Computed values

SCAN+rVV10 run on Mo₄S₂TeSe₅ [Pm] finished: energy of mixing ΔE_mix (reference states: Mo₂STe₃ and Mo₂SSe₃, both in space group Pmn21) = 6.317 meV atom⁻¹